r2SCAN predicts that Mn at the (10-13)[1-210] symmetric tilt grain boundary in hcp Ru (1.5 solute atoms per nm²) (remark: this method missed its lab check) has a ΔE_seg of the lowest-energy segregation site vs. the most stable bulk Ru site (negative = favourable) of -0.32 eV.